HfNbRu2 in P4/mmm
functional: r²SCAN
mean interband ε″ (800–2500 nm): 37

tetragonal Ti₂MnIr₂CuGa₂ in P-4m2
functional: r²SCAN
atomic volume: 14 Å^3/atom